Computed values

r2SCAN+rVV10 run on bare TiN(100), reaction CCTBA → Co2(CO)5(C6H10)* + CO* (CCTBA = dicobalt hexacarbonyl tert-butylacetylene) at a full inhibitor layer of aniline (bound by aniline → C6H6N* + ½ H2; 4.5 per nm²), less one molecule per cell,, 1.78 nm² cell (remark: not checked against measurements) finished: energy of the transition state with respect to the separated reactants = 0.49 eV, barrier height measured from the adsorbed state = 1.35 eV, change in transition-state energy on inhibition, inhibited minus uninhibited, most favourable site on each surface = 2.47 eV, reaction energy with the products still adsorbed, referenced to the separated reactants = 0.46 eV
HSE06-D3(BJ)//r2SCAN+rVV10 run on non-crystalline SiO₂ with 4.1 surface OH groups per square nanometer, reaction O-H* + RuCpEt(CO)2 → O-RuEt(CO)2* + CpH (RuCpEt(CO)2 = dicarbonyl(cyclopentadienyl)(ethyl)ruthenium) at a full inhibitor layer of acetic acid (bound by AcOH + OH* → C2H3O2* + H2O; 3.4 per nm²), less one molecule per cell,, 1.45 nm² supercell (remark: not checked against measurements; one patch of a glass that a learned potential made; the slab has a lower form) finished: energy of the transition state with respect to the separated reactants = 0.86 eV, barrier height measured from the adsorbed state = 1.59 eV, change in transition-state energy on inhibition, inhibited minus uninhibited, most favourable site on each surface = 0.38 eV, reaction energy with the products still adsorbed, referenced to the separated reactants = 0.21 eV, reaction energy between isolated reactants and isolated products = 1.03 eV
optB88-vdW//r2SCAN+rVV10 run on bare Cu(111), reaction [C5H7O2]* + Ru(chd)(CO)3 → [C5H7O2]Ru(chd)(CO)2* + CO (Ru(chd)(CO)3 = tricarbonyl(1,3-cyclohexadiene)ruthenium) at a full inhibitor layer of acetylacetone (enol) (bound by Hacac → C5H7O2* + ½ H2; 2.7 per nm²), less one molecule per cell,, 1.48 nm² cell (remark: not checked against measurements; from a constrained structure, not a true saddle) finished: energy of the transition state with respect to the separated reactants = 0.05 eV, barrier height measured from the adsorbed state = 1.11 eV
r2SCAN+rVV10 run on W(110) with a (2×1) array of threefold-coordinated O adatoms at a coverage of 0.5 ML, reaction [C4H9S]* + Ru(EtCp)2 → EtCp* + [C4H9S]Ru(EtCp) (Ru(EtCp)2 = bis(ethylcyclopentadienyl)ruthenium) at a full inhibitor layer of butanethiol (bound by BuSH → C4H9S* + ½ H2; 5.3 per nm²), less one molecule per cell,, 1.70 nm² supercell (remark: not checked against measurements; a lower path may exist; from a constrained structure, not a true saddle; the reference layer relaxed to a lower form) finished: energy of the transition state with respect to the separated reactants = 3.97 eV, barrier height measured from the adsorbed state = 4.74 eV
HSE06-D3(BJ)//r2SCAN+rVV10 with a ωB97M-V cluster correction run on 2×1 reconstruction of Si(100) with one NH₂ and one H coadsorbed on each dimer and NH₂ at the same end of every dimer in a row, reaction Si-H* + RuCp2 → Si-Ru(C5H5)* + CpH (RuCp2 = bis(cyclopentadienyl)ruthenium), 1.18 nm² supercell (remark: r2SCAN+rVV10 missed its lab check on barriers) finished: energy of the transition state with respect to the separated reactants = 1.99 eV
ωB97M-V//r2SCAN+rVV10 run on O-MoO₂Br*-bearing hydroxylated monoclinic ZrO₂(1̄11) (4.5 bridging OH per nm²), from O-H* + MoO₂Br₂ → O-MoO₂Br* + HBr, reaction MoO2Br* + H2 → MoHO2* + HBr, 1.33 nm² supercell (remark: not checked against measurements; the reference surface relaxed to a lower form) finished: energy of the transition state with respect to the separated reactants = 1.65 eV, reaction energy with the products still adsorbed, referenced to the separated reactants = 1.46 eV, reaction energy between isolated reactants and isolated products = 1.41 eV, gaseous product desorption energy = -0.05 eV
RPBE//r2SCAN+rVV10 run on clean TiSi₂(001) with the C54 structure, reaction Ru(C6H6)(chd) → Ru(C6H6)* + chd* (Ru(C6H6)(chd) = (benzene)(1,3-cyclohexadiene)ruthenium), 1.57 nm² supercell (remark: r2SCAN+rVV10 missed its lab check on barriers; from a constrained structure, not a true saddle; the slab has a lower form) finished: energy of the transition state with respect to the separated reactants = -0.58 eV
rev-vdW-DF2//r2SCAN+rVV10 run on non-crystalline Al₂O₃ with 7.2 surface OH groups per square nanometer, reaction O-[C5H10F3Si]* + MoO2Cl2 → O-MoO2Cl* + [C5H10F3Si]Cl at a full inhibitor layer of (dimethylamino)dimethyl(3,3,3-trifluoropropyl)silane (bound by SiMe2(C2H4CF3)(NMe2) + H* → SiC5H10F3* + C2H7N; 1.8 per nm²), less one molecule per cell,, 1.11 nm² supercell (remark: not checked against measurements; one patch of a glass that a learned potential made; the slab has a lower form) finished: energy of the transition state with respect to the separated reactants = 0.26 eV, barrier height measured from the adsorbed state = 1.58 eV, reaction energy with the products still adsorbed, referenced to the separated reactants = -0.87 eV, reaction energy between isolated reactants and isolated products = -0.33 eV